First-principles data

a single Ru adatom on Rh(111) under 1.5% of biaxial compression | PBEsol (remark: the same calculation in r2SCAN+rVV10 missed its lab check on metal adatoms) | adsorption energy from the free atom (negative if bound) -5.255 eV
single Fe_ad on Si(111) with all top-layer Si atoms singly H-terminated | PBEsol (remark: the same calculation in r2SCAN+rVV10 missed its lab check on metal adatoms; the adatom is metastable, as it's lower once it enters or rearranges the surface; it lies within the top layers, so is no ordinary adatom) | adsorption energy from the free atom (negative if bound) -3.728 eV
C_1 on clean GaN(10-10) | rev-vdW-DF2 (remark: not checked against measurements; the adatom is metastable, as it's lower once it enters or rearranges the surface) | adsorption energy from the free atom (negative if bound) -5.348 eV
single tungsten adatom on Ru(0001) whose surface layer is a quarter Ni | PBEsol (remark: the same calculation in r2SCAN+rVV10 missed its lab check on metal adatoms; the added element's arrangement is assumed) | adsorption energy from the free atom (negative if bound) -7.703 eV
single molybdenum adatom on Cu(100) whose surface layer is a quarter Ni | PBEsol (remark: the same calculation in r2SCAN+rVV10 missed its lab check on metal adatoms; functionals disagree on its spin; the added element's arrangement is assumed) | adsorption energy from the free atom (negative if bound) -3.674 eV
single Cu adatom on a WSe<sub>2</sub> monolayer | PBEsol (remark: the same calculation in r2SCAN+rVV10 missed its lab check on metal adatoms) | adsorption energy from the free atom (negative if bound) -1.381 eV
isolated Mo adatom on Mo(110) with 0.25 ML of Co substituted into the surface layer | RPBE (remark: the same calculation in r2SCAN+rVV10 missed its lab check on metal adatoms; the added element's arrangement is assumed) | adsorption energy from the free atom (negative if bound) -4.790 eV
a single Cu adatom on W(110) with Ni in a quarter of its top layer | RPBE (remark: the same calculation in r2SCAN+rVV10 missed its lab check on metal adatoms; the added element's arrangement is assumed) | adsorption energy from the free atom (negative if bound) -3.170 eV
individual O atom on the (110) surface of Ta | PBEsol (remark: not checked against measurements) | adsorption energy from the free atom (negative if bound) -8.520 eV
individual Co atom on the (100) surface of Ir | r2SCAN+rVV10 (remark: this method missed its lab check on metal adatoms) | adsorption energy from the free atom (negative if bound) -5.058 eV
a single Co adatom on Co(0001) with Ru in a quarter of its top layer | RPBE (remark: the same calculation in r2SCAN+rVV10 missed its lab check on metal adatoms; the added element's arrangement is assumed) | adsorption energy from the free atom (negative if bound) -3.486 eV
a single S adatom on graphene | r2SCAN+rVV10 (remark: not checked against measurements) | adsorption energy from the free atom (negative if bound) -0.535 eV